{"formula": "hexagonal molybdenum phosphide (MoP)", "sg": "No. 187", "case": "W impurity, rich limits from the elemental reference phases or the onset of spontaneous vacancy formation, neglecting secondary compound phases", "xc": "optB86b-vdW on r²SCAN geometries", "remark": "the same calculation in r2SCAN missed its lab check; this route is in doubt", "Mo-rich equilibrium activation enthalpy of diffusion via V_Mo, with its most stable site as the zero of energy [eV]": 6.45, "equilibrium Ea for Mo-vacancy-assisted diffusion from the ground-state site, P-rich [eV]": 5.08}
{"formula": "NH adlayer on the Al/Cu-terminated (101) surface of θ-CuAl₂", "case": "slab area 1.41 × 10⁻¹⁴ cm² per cell", "xc": "RPBE//rev-vdW-DF2", "remark": "not checked against measurements", "mean energy of formation per adsorbate from NH₃(g) and H₂(g) at 0.7 per nm² [eV]": -0.29, "mean energy of formation per adsorbate from NH₃(g) and H₂(g) at 4.3 per nm² [eV]": -0.40, "mean energy of formation per adsorbate from NH₃(g) and H₂(g) at 6.4 per nm² [eV]": -0.30, "mean energy of formation per adsorbate from NH₃(g) and H₂(g) at 8.5 per nm² [eV]": -0.25}
{"formula": "AlN (101̄0) face with all top aluminum sites singly occupied by NH₂ and all top nitrogen sites singly occupied by hydrogen", "case": "Hf atom (bonded to 4 N, and to N of the surface) of intact adsorbed Hf(NMe2)4, surface concentration Γ = 1.08 nm⁻²", "xc": "r²SCAN ΔSCF on r²SCAN+rVV10 geometries", "remark": "not checked against measurements; less sure for a transition metal in a compound", "ΔEb(Hf 4f7/2) with respect to Hf with 4 N nearest neighbors in gaseous Hf[N(CH3)2]4 [eV]": -1.25, "initial-state core-level binding-energy shift of Hf 4f7/2 relative to Hf bonded to 4 N in TDMAH gas [eV]": -0.37, "screening contribution to the Hf 4f7/2 binding-energy shift relative to gas-phase tetrakis(dimethylamido)hafnium (Hf bonded to 4 N) [eV]": -0.88}
{"formula": "aqueous cleavage of the Si-C bond of Si(OH)F2-CH2SiH3 (a cluster model of SiC or SiCO) by HF with H3O⁺", "case": "reactants plus 3 explicit H2O, preformed etchant complex conc. 1 M, associative mechanism", "xc": "ωB97M-V/SMD//B3LYP-D4", "remark": "this method missed its lab check", "reactant-complex free energy at 25 °C, referenced to the free reactants [kJ/mol]": 23.0, "ΔG_TS1 referenced to the separate reactants (Si–F bond making and H transfer, T = 25 °C) [kJ/mol]": 49.2, "Gibbs free energy change for forming the intermediate adduct from the separated reactants at 25 °C [kJ/mol]": 33.1, "Gibbs energy of the second transition state relative to the separated reactants, Si–O forms, Si–C breaks and H transfer, 25 °C [kJ/mol]": 144.3, "relative Gibbs energy of the post-reaction complex (25 °C, separated reactants as zero) [kJ/mol]": -55.9}
{"formula": "the reaction Ti(N(CH3)2)4* → Ti(CH3NCH2)(N(CH3)2)3* + H* on Si-terminated C54-TiSi2(111) precovered with 5.5 I per nm²", "case": "1.82 nm² cell", "xc": "harmonic transition-state theory on rev-vdW-DF2", "remark": "this method missed its lab check on clean surfaces' barriers; the barrier may be too high, as the path starts above the reactants' lowest state; any barrier to entering the layer is left out; may be too fast, as any rise to the separated fragments isn't counted", "log10 of the unblocked reaction probability per gas-surface encounter at 300 °C (no blocking by the layer)": -6.4}
{"formula": "amorphous indium gallium zinc oxide with an atomic ratio of In:Ga:Zn = 2:1:3", "case": "In atom (bonded to 5 O and 1 H; to 6 O without the defect; 1.96 Å from the defect) at an O vacancy holding two H (charge 0; as two H on metals; the missing O was bonded to 3 In and 1 Zn; nearest metals In at 2.0 Å, In at 2.1 Å, Zn at 2.5 Å, In at 2.6 Å and Zn at 3.2 Å)", "xc": "r²SCAN", "remark": "such values missed their lab check, which had only other elements; a learned potential made the glass", "quadrupole coupling constant C_Q of ¹¹⁵In [MHz]": 102, "asymmetry ηQ of the quadrupole coupling tensor": 0.71}
{"formula": "monoclinic HfO₂, space group P21/c, with Ba on 6.25% and W on 6.25% of cation sites", "case": "zero external stress, random alloy modelled by one Hf₂₈Ba₂W₂O₆₄ SQS", "xc": "PBEsol", "mean strain-clamped static permittivity, electronic plus ionic": 23.6, "lowest principal low-frequency permittivity at constant strain, electronic plus ionic": 18.8, "median principal value of the static relative permittivity tensor, constant strain": 24.2, "largest eigenvalue of the static dielectric tensor at fixed strain": 27.8}
{"formula": "clean Si₀.₅Ge₀.₅(100)-p(2×2) with buckled dimers", "case": "etch step (*Ge)(*GeBr)(*Si)SiBr → (*Ge)(*Si)SiBr2 + *Ge (Br moving from its neighbour; once the site has reacted with 1 Br2), simulation box with 1.22 nm² in-plane area", "xc": "rev-vdW-DF2//r²SCAN+rVV10", "remark": "not checked against measurements; one random arrangement of the alloy; other bonds change too", "reaction energy (to the product, at the best site found) [eV]": 2.05}